- TS2 structure on the Mo–O cleavage pathway of MoO2(OH)-OMoO2OH (a molecular model of MoO3) reacting with HBr in water, 3 further explicit waters, etchant at 1 mol/L, its parts already together, a path on which the metal first binds the new group; at this point: Mo-O breaks: ωB97M-V/SMD//B3LYP-D4 (remark: the vibrations don't confirm a saddle) Wiberg bond index of the Mo–O bond to the leaving group 0.08, partial charge on the central Mo from IAO population analysis 1.72 e, leaving O atom charge (IAO) -0.70 e
- first TS of Mo-O cleavage (MoO3 cluster model MoO2(OH)-OMoO2OH, etchant HF with H3O⁺, aqueous), 3 further explicit waters, etchant at 1 mol/L, its parts already together, a path on which the metal first binds the new group; at this point: Mo-F forms and H transfer: ωB97M-V/SMD//B3LYP-D4 Wiberg bond index of the Mo–O bond to the leaving group 0.77, partial charge on the central Mo from IAO population analysis 1.96 e, leaving O atom charge (IAO) -0.79 e
- second intermediate in the aqueous cleavage of the Mo-O bond of MoO2(OH)-OMoO2OH (a cluster model of MoO3) by acetic acid, 3 further explicit waters, etchant at 1 mol/L, a path on which the metal first binds the new group; at this point: with the bond whole and a new group other than water on the metal: ωB97M-V/SMD//B3LYP-D4 Wiberg bond index of the Mo–O bond to the leaving group 0.52, partial charge on the central Mo from IAO population analysis 1.89 e, leaving O atom charge (IAO) -0.79 e
- first intermediate in the aqueous cleavage of the Mo-O bond of MoO2(OH)-OMoO2OH (a cluster model of MoO3) by acetic acid, 3 further explicit waters, etchant at 1 mol/L, a path on which the metal first binds the new group; at this point: with the bond whole and a new group other than water on the metal: ωB97M-V/SMD//B3LYP-D4 Wiberg bond index of the Mo–O bond to the leaving group 0.59, partial charge on the central Mo from IAO population analysis 1.87 e, leaving O atom charge (IAO) -0.80 e
- the fourth transition state in the aqueous cleavage of the Mo-O bond of MoO2(OH)-OMoO2OH (a cluster model of MoO3) by two HF, 3 further explicit waters, etchant at 1 mol/L, its parts already together, a path on which the metal first binds the new group; at this point: Mo-O breaks: ωB97M-V/SMD//B3LYP-D4 Wiberg bond index of the Mo–O bond to the leaving group 0.04, partial charge on the central Mo from IAO population analysis 2.00 e, leaving O atom charge (IAO) -0.79 e